DFT results

[HSE06] Sr2YBiO2Te3 (Cm): calculated minimum direct band gap = 2.581 eV
[PBEsol] hexagonal CsNiF3 (P63/mmc, No. 194), spins alternating (0001) planes: calculated minimum direct band gap = 1.707 eV
[PBEsol] rhombohedral Ba3ZnSe4 (R-3c, No. 167), +1.6% uniaxial strain along [0001], other dimensions held: calculated minimum direct band gap = 1.729 eV
[evGW0@r²SCAN] S (Pnnm): calculated minimum direct band gap = 4.027 eV